Calculated properties

formula & space group & case & theory & remark & result \\
\hline
TaNb$_2$Al & P4/mmm, No. 123 & (110) slab, thickness t = 9.5 Å & optPBE-vdW & - & average DOS within approximately ±0.2 eV of the Fermi level 0.972 states/eV per atom \\
BaCoF$_6$ & R$\bar{3}$m, No. 166 & - & r²SCAN & - & formation energy per atom -2.81 eV per atom \\
HgZnSeTe & P-4m2 & Ga substituting for Zn (next to 4 Se), 1 in 8 & r2SCAN+D3(BJ)-ATM & - & energy of substitution 1.00 eV \\
Mg$_3$BN$_3$ & P4/mmm, No. 123 & (110) slab, thickness t = 6.5 Å & HSE & - & surface energy per unit area 0.76 J/m^2 \\
Sr$_3$Mg$_2$Cu$_2$As$_4$ & P$\bar{3}$m1, No. 164 & - & OFR2 & - & calculated largest E$_g$ near the Fermi energy 0.449 eV; calculated ε(lowest unoccupied) − ε(highest occupied) 0.449 eV \\
SrZn$_3$Sb$_3$ & R$\bar{3}$, No. 148 & $\mathrm{V_{Sr}}^{0}$, 28-atom host supercell & GGA-PBEsol & - & average DOS within approximately ±0.4 eV of the Fermi level 0.451 states/eV per atom \\
Ni3CuAl6 & P3m1 & - & GGA-PBEsol & - & elastic modulus C$_{33}$ 289.2 GPa; elastic modulus C$_{44}$ 93.83 GPa; Poisson's ratio ν$_H$ in the Hill approximation 0.225 \\
PdNiF6 & R-3 & Co substituting for Ni, 1 in 4 & PBEsol+DMFT & - & largest persistent d-electron local moment in the paramagnet 2.854 μB; maximum instantaneous local moment of a d shell 2.882 μB \\
ordered Hg$_{0.75}$Zn$_{0.25}$S$_{0.5}$Se$_{0.5}$ & Pmm2, No. 25 & $\mathrm{Br_{Se}}$, 1 out of 8 & r²SCAN & doubtful & energy of substitution 0.02 eV \\
ZrRh$_3$Ge$_2$ & P6$_3$/mmc, No. 194 & $\mathrm{Ga_{Ge}}$, 1 out of 12 & GGA-PBEsol & - & average DOS within approximately ±0.4 eV of the Fermi level 0.355 states/eV per atom \\
FeCu8 & I4/mmm & - & EV93 & not the ground state & average DOS within approximately ±0.2 eV of the Fermi level 0.635 states/eV per atom; degree of spin polarisation around E$_F$ -53.28 %; maximum local spin moment 2.798 μB \\
YNb$_2$Al$_4$ & I4/mmm, No. 139 & $\mathrm{Y_{Al}}^{0}$, pure-element reservoirs, 28-atom supercell & PET-MAD-S 1.6 (machine-learned potential) & - & defect formation enthalpy ΔH$_f$ 2.70 eV \\
Co$_3$Al$_4$ & R$\bar{3}$m, No. 166 & (0001) slab, thickness t = 6.4 Å & GGA-PBEsol & - & surface energy per unit area 1.87 J/m^2 \\
CuCd$_2$GaTeS$_3$ & Cm, No. 8 & - & r²SCAN & - & average electron effective mass 0.12 m₀ \\
TlFeSe$_2$ & C2/m, No. 12 & (100) slab, thickness t = 10.3 Å & N12 & not the ground state; doubtful & average DOS within approximately ±0.2 eV of the Fermi level 0.788 states/eV per atom \\
FrRb2Ag3Sb2 & R-3m & neutral Ar interstitial, 32-atom cell & revPBE0 & - & calculated largest E$_g$ near the Fermi energy 2.280 eV; calculated ε(lowest unoccupied) − ε(highest occupied) 2.280 eV \\
B20 PtAl & P213 & Si substituting for Pt, 3.12% Si & GGA-PBEsol & - & average DOS within approximately ±0.4 eV of the Fermi level 0.162 states/eV per atom \\
TaO & Pm$\bar{3}$m, No. 221 & (110) slab, thickness t = 6.9 Å & HSE & - & vacuum work function 3.25 eV \\
Pb$_6$SnS$_7$ & R$\bar{3}$, No. 148 & - & HSE & - & calculated largest E$_g$ near the Fermi energy 0.661 eV; calculated ε(lowest unoccupied) − ε(highest occupied) 0.661 eV \\
rhombohedral CrCl3 & R-3 & sheet, 1 layer & HSE & - & net magnetization 0.75 μ_B/atom \\
Ir$_2$Ni$_3$Cu$_3$Al$_8$ & P4mm, No. 99 & - & HISS & - & average DOS within approximately ±0.4 eV of the Fermi level 0.240 states/eV per atom \\
Ba$_2$PdPH & P2$_1$/m, No. 11 & (010) slab, thickness t = 8.8 Å & PET-MAD-S 1.6 (machine-learned potential) & - & surface energy per unit area 0.53 J/m^2 \\
LaYMg$_4$Cd$_2$ & P4/mmm, No. 123 & - & r²SCAN & - & elastic modulus C$_{33}$ 70.62 GPa; elastic modulus C$_{44}$ 35.21 GPa; energy relative to the composition-weighted average of LaYCd$_6$ and LaYMg$_6$ in their P4/mmm forms 21.87 meV per atom; Poisson's ratio ν$_H$ in the Hill approximation 0.242; aggregate compressional wave velocity V$_P$ 4.173 km s⁻¹; polycrystalline transverse sound velocity 2.434 km s⁻¹ \\
TaW2S4Se2 & Cm & - & r²SCAN & - & average DOS within approximately ±0.2 eV of the Fermi level 0.315 states/eV per atom \\